DFT results

calcium- and hafnium-codoped wurtzite AlN, with 16.7% and 16.7% of cation sites occupied, respectively, (0001) layer biaxially strained by +2%, one quasi-random Al$_{32}$Ca$_8$Hf$_8$N$_{48}$ structure, one polar domain; DFT-r2SCAN (remark: not checked against measurements); piezoelectric constant e33 2.11 C/m²; piezoelectric constant e31 -0.53 C/m²; piezoelectric constant e15 -0.16 C/m²; piezoelectric constant e31,f of a clamped film -1.72 C/m²
wurtzite GaN with 41.7% Sc on the cation sublattice, (0001) layer biaxially strained by +3%, one quasi-random Ga$_{28}$Sc$_{20}$N$_{48}$ structure, one polar domain; DFT-PBEsol (remark: not checked against measurements); piezoelectric constant e33 3.42 C/m²; piezoelectric constant e31 -0.49 C/m²; piezoelectric constant e15 -0.09 C/m²; piezoelectric constant e31,f of a clamped film -3.59 C/m²
gallium- and yttrium-codoped wurtzite AlN, with 12.5% and 12.5% of cation sites occupied, respectively, zero pressure, one Al$_{36}$Ga$_6$Y$_6$N$_{48}$ SQS, single-domain state; DFT-HSE06 (remark: not checked against measurements); piezoelectric constant e33 1.68 C/m²; piezoelectric constant e31 -0.66 C/m²; piezoelectric constant e15 -0.38 C/m²; piezoelectric constant e31,f of a clamped film -1.32 C/m²
wurtzite Al0.67Sc0.33N with Be on 2.08% of the cation sites and O on 2.08% of the anion sites, stress-free, one quasi-random Al31Sc16BeN47O cell, single domain; DFT (LDA) (remark: not checked against measurements); piezoelectric constant e33 2.95 C/m²; piezoelectric constant e31 -0.73 C/m²; piezoelectric constant e15 -0.23 C/m²; piezoelectric constant e31,f of a clamped film -2.92 C/m²
wurtzite AlN with Ca on 8.33% of the cation sites and Ti on 8.33% of the cation sites, stress-free, one quasi-random Al40Ca4Ti4N48 cell, single domain; DFT-HSE06 (remark: not checked against measurements); piezoelectric constant e33 1.68 C/m²; piezoelectric constant e31 -0.53 C/m²; piezoelectric constant e15 -0.31 C/m²; piezoelectric constant e31,f of a clamped film -1.20 C/m²
wurtzite AlN with Ca on 8.33% of the cation sites and Hf on 8.33% of the cation sites, (0001) film at +3% biaxial strain, one quasi-random Al40Ca4Hf4N48 cell, single domain; DFT (LDA) (remark: not checked against measurements); piezoelectric constant e33 2.83 C/m²; piezoelectric constant e31 -0.60 C/m²; piezoelectric constant e15 -0.17 C/m²; piezoelectric constant e31,f of a clamped film -2.30 C/m²
wurtzite AlN with 8.33% Gd on the cation sublattice, (0001) layer biaxially strained by +2%, one quasi-random Al$_{44}$Gd$_4$N$_{48}$ structure, one polar domain; DFT (LDA) (remark: not checked against measurements); piezoelectric constant e33 2.23 C/m²; piezoelectric constant e31 -0.61 C/m²; piezoelectric constant e15 -0.24 C/m²; piezoelectric constant e31,f of a clamped film -1.55 C/m²
polar orthorhombic (Pca21) Hf0.5Zr0.5O2, (001) film at -2% biaxial strain, one quasi-random Hf16Zr16O64 cell, single domain, axis 1 the long one and 3 along the polarization as counted from fluorite; DFT-PBEsol (remark: not checked against measurements); piezoelectric constant e33 -0.82 C/m²; piezoelectric constant e31 -0.85 C/m²; piezoelectric constant e32 -1.63 C/m²; piezoelectric constant e15 -0.04 C/m²; piezoelectric constant e24 0.86 C/m²
charge-compensated V-doped polar orthorhombic ZrO$_2$ (Pca2_1) with V on 12.5% and vacancies on 3.12% of the cation sites, zero stress, single Zr$_{27}$V$_4$O$_{64}$ SQS, single domain, axis 1 ∥ long axis, axis 3 ∥ P (fluorite reference); DFT-HSE06 (remark: not checked against measurements; the polar phase is strongly distorted); piezoelectric constant e33 -2.15 C/m²; piezoelectric constant e31 -1.83 C/m²; piezoelectric constant e32 -3.32 C/m²; piezoelectric constant e15 -0.32 C/m²; piezoelectric constant e24 0.85 C/m²
Pca2₁ ZrO$_2$ with 3.12% Y on cation sites and 1.56% F on anion sites, zero stress, single Zr$_{31}$YO$_{63}$F SQS, single domain, axis 1 ∥ long axis, axis 3 ∥ P (fluorite reference); DFT-HSE06 (remark: not checked against measurements); piezoelectric constant e33 -1.36 C/m²; piezoelectric constant e31 -1.96 C/m²; piezoelectric constant e32 -1.75 C/m²; piezoelectric constant e15 -0.32 C/m²; piezoelectric constant e24 0.63 C/m²
zinc- and silicon-codoped wurtzite GaN, with 8.33% and 8.33% of cation sites occupied, respectively, (0001) layer biaxially strained by +2%, one quasi-random Ga$_{40}$Zn$_4$Si$_4$N$_{48}$ structure, one polar domain; DFT-r2SCAN (remark: not checked against measurements); piezoelectric constant e33 0.93 C/m²; piezoelectric constant e31 -0.20 C/m²; piezoelectric constant e15 -0.16 C/m²; piezoelectric constant e31,f of a clamped film -0.43 C/m²
wurtzite AlN with Ca on 8.33% of the cation sites and Ti on 8.33% of the cation sites, (0001) film at -2% biaxial strain, one quasi-random Al40Ca4Ti4N48 cell, single domain; DFT (LDA) (remark: not checked against measurements); piezoelectric constant e33 1.40 C/m²; piezoelectric constant e31 -0.69 C/m²; piezoelectric constant e15 -0.51 C/m²; piezoelectric constant e31,f of a clamped film -1.22 C/m²
wurtzite GaN with 33.3% Er on the cation sublattice, zero pressure, one Ga$_{32}$Er$_{16}$N$_{48}$ SQS, single-domain state; DFT-r2SCAN (remark: not checked against measurements); piezoelectric constant e33 1.72 C/m²; piezoelectric constant e31 -0.59 C/m²; piezoelectric constant e15 -0.30 C/m²; piezoelectric constant e31,f of a clamped film -1.50 C/m²
polar orthorhombic (Pca21) HfO2 with Al on 6.25% of the cation sites, Ti on 3.12% of the cation sites and compensating vacancies on 1.56% of the O sites, stress-free, one quasi-random Hf29Al2TiO63 cell, single domain, axis 1 the long one and 3 along the polarization as counted from fluorite; r²SCAN+rVV10 (remark: not checked against measurements); piezoelectric constant e33 -1.59 C/m²; piezoelectric constant e31 -2.14 C/m²; piezoelectric constant e32 -1.79 C/m²; piezoelectric constant e15 -0.35 C/m²; piezoelectric constant e24 0.84 C/m²
polar orthorhombic HfO$_2$ (space group 29) with a cation-site Si fraction of 3.12%, zero stress, single Hf$_{31}$SiO$_{64}$ SQS, single domain, axis 1 ∥ long axis, axis 3 ∥ P (fluorite reference); DFT-PBEsol (remark: not checked against measurements); piezoelectric constant e33 -1.47 C/m²; piezoelectric constant e31 -1.99 C/m²; piezoelectric constant e32 -1.50 C/m²; piezoelectric constant e15 -0.41 C/m²; piezoelectric constant e24 0.81 C/m²
Pca2₁ HfO$_2$ with 3.12% Sc on cation sites and 1.56% F on anion sites, zero stress, single Hf$_{31}$ScO$_{63}$F SQS, single domain, axis 1 ∥ long axis, axis 3 ∥ P (fluorite reference); DFT-PBEsol (remark: not checked against measurements); piezoelectric constant e33 -1.28 C/m²; piezoelectric constant e31 -1.52 C/m²; piezoelectric constant e32 -1.39 C/m²; piezoelectric constant e15 -0.24 C/m²; piezoelectric constant e24 0.65 C/m²
wurtzite AlN with In on 16.7% of the cation sites, (0001) film at 0% biaxial strain, one quasi-random Al40In8N48 cell, single domain; DFT-PBEsol (remark: not checked against measurements); piezoelectric constant e33 1.40 C/m²; piezoelectric constant e31 -0.62 C/m²; piezoelectric constant e15 -0.38 C/m²; piezoelectric constant e31,f of a clamped film -1.05 C/m²
wurtzite AlN with Ca on 2.08% of the cation sites and O on 2.08% of the anion sites, zero pressure, one Al$_{47}$CaN$_{47}$O SQS, single-domain state; DFT-r2SCAN (remark: not checked against measurements); piezoelectric constant e33 1.50 C/m²; piezoelectric constant e31 -0.59 C/m²; piezoelectric constant e15 -0.31 C/m²; piezoelectric constant e31,f of a clamped film -1.02 C/m²
germanium-doped wurtzite ZnO (4.17% of the cation sites) with 4.17% compensating cation vacancies, zero pressure, one Zn$_{44}$Ge$_2$O$_{48}$ SQS, single-domain state; DFT-HSE06 (remark: not checked against measurements); piezoelectric constant e33 1.12 C/m²; piezoelectric constant e31 -0.57 C/m²; piezoelectric constant e15 -0.40 C/m²; piezoelectric constant e31,f of a clamped film -1.08 C/m²
wurtzite Al$_{0.67}$Sc$_{0.33}$N with 8.33% Ga on the cation sublattice, (0001) layer biaxially strained by -2%, one quasi-random Al$_{28}$Sc$_{16}$Ga$_4$N$_{48}$ structure, one polar domain; DFT (LDA) (remark: not checked against measurements); piezoelectric constant e33 1.94 C/m²; piezoelectric constant e31 -0.80 C/m²; piezoelectric constant e15 -0.41 C/m²; piezoelectric constant e31,f of a clamped film -1.91 C/m²
HfO$_2$ (polar orthorhombic Pca2₁) doped with Gd on 12.5% of the cation sublattice and charge-balanced by vacancies on 3.12% of O sites, ε$_{biax}$ = +2%, (001) film, one Hf$_{28}$Gd$_4$O$_{62}$ SQS, monodomain, axes: 1 long, 3 along P (P = 0 in fluorite); DFT-PBEsol (remark: not checked against measurements); piezoelectric constant e33 -2.31 C/m²; piezoelectric constant e31 -3.71 C/m²; piezoelectric constant e32 -2.39 C/m²; piezoelectric constant e15 -0.63 C/m²; piezoelectric constant e24 0.41 C/m²
magnesium-doped wurtzite ZnO (25% of cation sites) with dopants filling consecutive basal planes in turn, fully relaxed Zn$_{36}$Mg$_{12}$O$_{48}$ supercell, single-domain; DFT-HSE06 (remark: not checked against measurements); piezoelectric constant e33 1.29 C/m²; piezoelectric constant e31 -0.56 C/m²; piezoelectric constant e15 -0.43 C/m²; piezoelectric constant e31,f of a clamped film -1.20 C/m²
wurtzite AlN with Mg on 16.7% of the cation sites and Si on 16.7% of the cation sites, (0001) film at -1% biaxial strain, one quasi-random Al32Mg8Si8N48 cell, single domain; DFT-r2SCAN (remark: not checked against measurements); piezoelectric constant e33 1.21 C/m²; piezoelectric constant e31 -0.62 C/m²; piezoelectric constant e15 -0.37 C/m²; piezoelectric constant e31,f of a clamped film -0.96 C/m²
polar orthorhombic (Pca21) Hf0.5Zr0.5O2 with Sc on 6.25% of the cation sites, compensating vacancies on 1.56% of the O sites and uncompensated vacancies on 1.56% of the O sites, stress-free, one quasi-random Hf15Zr15Sc2O62 cell, single domain, axis 1 the long one and 3 along the polarization as counted from fluorite; DFT-PBEsol (remark: not checked against measurements); piezoelectric constant e33 -1.45 C/m²; piezoelectric constant e31 -1.31 C/m²; piezoelectric constant e32 -1.47 C/m²; piezoelectric constant e15 -0.21 C/m²; piezoelectric constant e24 0.64 C/m²
wurtzite AlN with Ca on 8.33% of the cation sites and Sn on 8.33% of the cation sites, stress-free, one quasi-random Al40Ca4Sn4N48 cell, single domain; DFT-r2SCAN (remark: not checked against measurements); piezoelectric constant e33 1.46 C/m²; piezoelectric constant e31 -0.60 C/m²; piezoelectric constant e15 -0.37 C/m²; piezoelectric constant e31,f of a clamped film -1.09 C/m²
wurtzite GaN with 16.7% La on the cation sublattice, (0001) layer biaxially strained by +3%, one quasi-random Ga$_{40}$La$_8$N$_{48}$ structure, one polar domain; r²SCAN+rVV10 (remark: not checked against measurements); piezoelectric constant e33 1.27 C/m²; piezoelectric constant e31 -0.28 C/m²; piezoelectric constant e15 -0.28 C/m²; piezoelectric constant e31,f of a clamped film -0.72 C/m²
wurtzite GaN with La on 8.33% of the cation sites, (0001) film at -1% biaxial strain, one quasi-random Ga44La4N48 cell, single domain; r²SCAN+rVV10 (remark: not checked against measurements); piezoelectric constant e33 0.79 C/m²; piezoelectric constant e31 -0.57 C/m²; piezoelectric constant e15 -0.44 C/m²; piezoelectric constant e31,f of a clamped film -0.82 C/m²
wurtzite GaN with Gd on 8.33% of the cation sites, (0001) film at 0% biaxial strain, one quasi-random Ga44Gd4N48 cell, single domain; DFT-PBEsol (remark: not checked against measurements); piezoelectric constant e33 1.02 C/m²; piezoelectric constant e31 -0.48 C/m²; piezoelectric constant e15 -0.30 C/m²; piezoelectric constant e31,f of a clamped film -0.82 C/m²
wurtzite AlN with 33.3% In on the cation sublattice, (0001) layer biaxially strained by -3%, one quasi-random Al$_{32}$In$_{16}$N$_{48}$ structure, one polar domain; r²SCAN+rVV10 (remark: not checked against measurements); piezoelectric constant e33 0.86 C/m²; piezoelectric constant e31 -0.78 C/m²; piezoelectric constant e15 -0.59 C/m²; piezoelectric constant e31,f of a clamped film -1.02 C/m²
HfO$_2$ (polar orthorhombic Pca2₁) doped with Ba on 3.12% of the cation sublattice and charge-balanced by vacancies on 1.56% of O sites, ε$_{biax}$ = +1%, (001) film, one Hf$_{31}$BaO$_{63}$ SQS, monodomain, axes: 1 long, 3 along P (P = 0 in fluorite); DFT (LDA) (remark: not checked against measurements); piezoelectric constant e33 -1.74 C/m²; piezoelectric constant e31 -1.69 C/m²; piezoelectric constant e32 -1.61 C/m²; piezoelectric constant e15 -0.29 C/m²; piezoelectric constant e24 0.55 C/m²
polar orthorhombic (Pca21) HfO2 with Al on 3.12% of the cation sites and F on 1.56% of the anion sites, stress-free, one quasi-random Hf31AlO63F cell, single domain, axis 1 the long one and 3 along the polarization as counted from fluorite; DFT-r2SCAN (remark: not checked against measurements); piezoelectric constant e33 -1.32 C/m²; piezoelectric constant e31 -2.14 C/m²; piezoelectric constant e32 -1.54 C/m²; piezoelectric constant e15 -0.40 C/m²; piezoelectric constant e24 0.58 C/m²
wurtzite ZnO with 66.7% Mg on the cation sublattice, zero pressure, one Mg$_{32}$Zn$_{16}$O$_{48}$ SQS, single-domain state; DFT-PBEsol (remark: not checked against measurements); piezoelectric constant e33 1.61 C/m²; piezoelectric constant e31 -0.66 C/m²; piezoelectric constant e15 -0.43 C/m²; piezoelectric constant e31,f of a clamped film -1.66 C/m²